Computed values

PbSnSTe in P21/m / r2SCAN meta-GGA / volume 29.8 Å³/atom
Ca2LaSe3 in P-3m1, trigonal, point defect P(Se) (next to 3 Ca and 3 La), 1 in 12 / DFT (PBEsol) / density of states within about 0.4 eV of the Fermi level 0.256 states/eV per atom
(100)-oriented BrCl5Cs2Os surface in I4mm, tetragonal, 7.3 Å film / r2SCAN meta-GGA (remark: doubtful: the reference from which the result counts may be unsound) / surface energy 0.10 J/m2
FeNb2O6 in C2/m, (001) surface, 17.9 Å film / DFT (PBEsol) / largest spin moment on one atom 3.327 μB
CoNiRu in I4mm, tetragonal / r2SCAN meta-GGA / calculated band gap 0.00 eV
Cr2CuPt9 in P4/mmm, tetragonal / r2SCAN meta-GGA / density of states within about 0.4 eV of the Fermi level 1.035 states/eV per atom / spin polarisation near the Fermi level 33.52 % / largest spin moment on one atom 3.105 μB
PZO in Imma, orthorhombic, point defect Y(Zr), 1 in 6 / GAM (remark: doubtful: it includes the strain energy of another functional's geometry) / substitution energy 1.93 eV
hexagonal tungsten disilicide in P6222, hexagonal, point defect Na(W), 1 in 9 / r2SCAN+rVV10 / substitution energy 3.31 eV